First-principles data

Calculations on tetrakis(dimethylamido)hafnium adsorbed on a full inhibitor layer of hexamethyldisilazane (bound by SiMe3(NHSiMe3) + H* → SiC3H9* + SiC3H11N; 2.5 per nm²), less one molecule per cell, on non-crystalline HfO2 with 6.7 surface OH groups per square nanometer (1.19 nm² cell) with r2SCAN+rVV10 (remark: one patch of a glass that a learned potential made) yield a shortest distance from the molecule's H to the surface's Hf of 3.04 Å, a vertical position of the precursor's Hf atom relative to the topmost non-hydrogen atom of the unperturbed layer, positive above of 0.4 Å and a sum of the Bader net atomic charges over the adsorbed molecule of 0.01 e.